{"formula": "low-density amorphous structure of InGaZnO4 at 4.75 grams per cubic centimetre", "case": "Zn atom (bonded to 4 O; 3.69 Å from the defect) at an O vacancy holding two H (charge +2; as one H on metal and a hydroxyl; the missing O was bonded to 1 In and 3 Zn; nearest metals Zn at 1.9 Å, In at 1.9 Å, Zn at 2.0 Å, Zn at 3.1 Å and Zn at 3.2 Å)", "xc": "DFT-r2SCAN", "remark": "not checked against measurements; a learned potential made the glass; without the cell's charged background, about 0.2 eV higher per unit of positive charge; with the core hole its sign may differ", "initial-state Zn 1s binding-energy shift (relative to its element's mean in the defect-free film) [eV]": -0.12, "initial-state Zn 1s binding-energy shift (relative to the same atom without the defect) [eV]": 0.02}